Computed values

Compound; Symmetry; System; Theory; Remark; Result
gaseous GaF2I; -; name: difluoroiodogallium; ωB97X-D3(BJ); -; "distance from the gallium centre to a ligand fluorine atom 1.738 Å; r(Ga-I) 2.412 Å; θ_F-Ga-F 115 deg; fluorine–gallium–iodine angle 123 deg"
gas-phase dissociative ionization e⁻ + Mo(NtBu)(OH) → Mo(NtBu)⁺ + OH + 2 e⁻; -; -; ωB97M-V//ωB97X-D3(BJ); not checked against measurements; minimum energy thermochemically required for the reaction at 0 K 11.01 eV
the gas-phase dissociative ionization e⁻ + MoFCl2 → MoFCl + Cl⁺ + 2 e⁻; -; -; PBE0-D3(BJ)//ωB97X-D3(BJ); not checked against measurements; minimum energy thermochemically required for the reaction at 0 K 17.02 eV
H-covered 4H-SiC(0001) with bilayer steps; -; reaction H(g) + H* → H2(g) (abstraction by a radical) at a surface C atom at a step's edge, 2.62 nm² cell; HSE06-D3(BJ)//r²SCAN+rVV10; not checked against measurements; "pre-reaction adsorption energy, negative when bound -0.04 eV; energy of reaction between isolated reactants and isolated products -0.04 eV; reaction energy ΔE, separated reactants → adsorbed products (before desorption) -0.12 eV; desorption energy of the gaseous product 0.08 eV"
In-Ga-Zn oxide (amorphous, 4:2:3 metal atomic ratio); -; "O atom (bonded to 3 In and 1 Zn; 3.46 Å from the defect) at an O vacancy (charge 0; the missing O was bonded to 3 In; nearest metals In at 1.6 Å, In at 2.0 Å, In at 2.2 Å, Ga at 3.0 Å and Zn at 3.2 Å)"; LAK on r²SCAN geometries; "such values missed their lab check; a learned potential made the glass"; NQCC C_Q for ¹⁷O -3.98 MHz
Si(001)-(2×1) with all other surface sites capped by H; -; reaction Cl* + H* → HCl(g) (recombinative desorption) at the two atoms of one dimer (Si-Cl and Sn-H), 2.36 nm² slab cell; HSE06-D3(BJ)//r²SCAN+rVV10 with a CCSD(T) cluster correction; r2SCAN+rVV10 missed its lab check on barriers; "energy barrier 2.15 eV; activation energy of the reverse reaction starting from the adsorbed products 0.14 eV; ΔE‡_overall, largest rise from any state to a subsequent one, desorption step included 2.27 eV"
gas-phase reaction PMe3 → PMe2 + Me; -; -; a collision-limit estimate on ωB97M(2)//PBE0-D3(BJ); not checked against measurements; "upper bound on log10(k∞/s⁻¹) at 200 °C -15.7; upper bound on log10(k∞/s⁻¹) at 300 °C -9.7; upper bound on log10(k∞/s⁻¹) at 400 °C -5.5"
HfZrO₄; Pc; W atom occupying a Hf lattice site (W_Hf), μ_tot(q = -2) = 2 μB, μ_tot(q = -3) = 1 μB; r2SCAN meta-GGA; "one charge is never the lowest (negative U); from an extrapolated curve; such values missed their lab check"; "Franck–Condon relaxation energy in charge state -3 after a vertical transition from charge state -2 1.15 eV; Huang–Rhys factor on the q = -3 potential energy surface, starting from the q = -2 structure 57"
clean (110) surface of tungsten; -; "reaction [C4H10O3P]H* + Hf(MeCp)2Me(OMe) → [C4H10O3P]Hf(MeCp)2(OMe)* + CH4 (Hf(MeCp)2Me(OMe) = methoxo(methyl)bis(methylcyclopentadienyl)hafnium) at a full inhibitor layer of butylphosphonic acid (bound by BuPO3H2 → PC4H10O3* + ½ H2; 5.4 per nm²), less one molecule per cell,, lateral cell area: 1.48 nm²"; rev-vdW-DF2//r²SCAN+rVV10; "not checked against measurements; a spectator ligand has slipped on or left its metal; the reference layer relaxed to a lower form"; "reaction energy to the adsorbed products, relative to the separated reactants 0.79 eV; ΔE, separated reactants → separated products 0.63 eV"
gaseous S2; -; name: disulfur; ωB97M-V without VV10//ωB97X-D3(BJ); -; μ 0.00 D
one Y atom on suspended single-layer 1H-MoSe₂ with two vertically aligned Se vacancies, one per face; -; -; HSE06+rVV10 on r²SCAN+rVV10 geometries; "not checked against measurements; leaving the opening costs more"; through-sheet diffusion barrier from where the atom lands 1.92 eV
gaseous NbF5(PH3); -; name: pentafluoro(phosphine)niobium; PBE0-D3(BJ)//ωB97X-D3(BJ); not checked against measurements; "vertical ionization energy 11.62 eV; vertical electron affinity (VEA) 0.77 eV; AEA 1.59 eV; vertical detachment energy of the anion 2.27 eV"
TiAl₃; I4/mmm; Nᵢ migration, at the top of the highest barrier on the 3D diffusion pathway, 3 Al and 1 Ti neighboring N; r2SCAN meta-GGA; -; "lower N vibrational frequency ħω normal to the jump path in a rigid host lattice 42 meV; energy ħω of the higher of the two N modes transverse to the diffusion path (frozen lattice) 93 meV"
amorphous In-Ga oxide (In:Ga = 3:1); -; "O atom (bonded to 2 In and 1 Ga; 3.28 Å from the defect) at interstitial H (charge +1; as a hydroxyl; nearest metals In at 2.6 Å, In at 2.7 Å, In at 2.8 Å, Ga at 2.9 Å and In at 3.5 Å)"; HSE06 on r²SCAN geometries; "such values missed their lab check; a learned potential made the glass"; NQCC C_Q for ¹⁷O 5.87 MHz
a-InGaZnO₄ (low density, 5.53 g/cc); -; Ga atom (bonded to 4 O at 1.82 to 1.86 Å), melt-quench model no. 1, without defects; HSE06 on r²SCAN geometries; "such values missed their lab check; a learned potential made the glass"; ⁷¹Ga quadrupole coupling constant (C_Q) 12.5 MHz
methyl-terminated amorphous SiO₂ with residual OH (2.8 Si-CH₃ and 1.4 OH per nm²), a model of SiOCH; -; reaction OH* + iPrOH → OiPr* + H2O (iPrOH = isopropanol), 1.45 nm² supercell, gas pressure 10 Pa; transition-state theory on r²SCAN+rVV10; "this method missed its lab check on sticking probabilities; one patch of a glass that a learned potential made; the slab may have a lower form"; "Arrhenius activation energy Ea with the adsorbed state as initial state, T = 250 °C 1.26 eV; log10 of the prefactor of the reaction from the adsorbed state in s⁻¹ at 250 °C 11.5; log10(k/s⁻¹) from the adsorbed state at 250 °C -0.6; log kb (base 10, backward reaction, s⁻¹) at 250 °C 1.1; lg of the reactive collision probability at the surface at 250 °C -10.6"
substitutional C at the Ni site 1.4 Å below the Al-terminated NiAl(100) surface; -; C shifts off the site during geometry optimization; RPBE on rescaled rev-vdW-DF2 geometries; "the same calculation in rev-vdW-DF2 missed its lab check on pure metals; reference state: run without spin, though it may be magnetic"; E_segr from a like site at 4.3 Å depth to this site (negative if exothermic) -2.54 eV
gas-phase negative ion formation via e⁻ + SnCl₄(PH₃) → SnCl₃(PH₃) + Cl⁻; -; -; PBE0-D3(BJ)//ωB97X-D3(BJ); not checked against measurements; minimum energy thermochemically required for the reaction at 0 K -0.16 eV
one Li atom on free-standing graphene with a divacancy whose 4 rim atoms each carry one H; -; where it lands, in a periodic sheet of 74 atoms; r²SCAN+rVV10; -; adatom-side work function 3.20 eV
CuBe; Pm-3m; slip by 1/2[1-11] on (110); r2SCAN meta-GGA; not checked against measurements; "unstable stacking energy, atoms relaxed only perpendicular to the fault plane 771 mJ/m²; fraction of the full slip at which the generalized stacking fault energy peaks, relaxed only along the normal 0.53; maximum restoring stress, relaxation along the plane normal only 10.36 GPa; GSFE at full slip (normal relaxation only) 296 mJ/m²"
α-Ga₂O₃; -; P atom occupying an O lattice site (P_O); r²SCAN with HSE06 band edges; "such peaks were too low in GaN; this method missed its lab check on levels"; peak emission energy Eem for hole capture at charge -1 (if radiative) 2.23 eV
SiH4 adsorbed on Co/Si-terminated CoSi(100); -; -; r²SCAN+rVV10//rev-vdW-DF2; "the same calculation in rev-vdW-DF2 missed its lab check on binding energies; the slab's lower magnetic state isn't used"; "ΔG of adsorption at 200 °C and a pressure of 10 Pa, harmonic adsorbate model -0.19 eV; ΔG of adsorption at 300 °C and a pressure of 10 Pa, harmonic adsorbate model 0.04 eV; ΔG of adsorption at 400 °C and a pressure of 10 Pa, harmonic adsorbate model 0.27 eV"
pair of neutral Li and Re atoms in vacuum; -; lowest-lying state found, rV(r)/(Z_1Z_2) in atomic units; scalar-relativistic r²SCAN; "not checked against measurements; lacks spin-orbit coupling, which matters here"; Coulomb screening function at an internuclear distance of 2.2 Å -0.000425
gas-phase adduct of Pt(CH₃)₂ with N₂H₄ preceding oxidative addition to form Pt(CH₃)₂(NH₂)₂; -; calculated as a singlet; PBE0-D3(BJ)//ωB97X-D3(BJ); not checked against measurements; H_rel (298 K, separated reactants as zero) -99.2 kJ mol⁻¹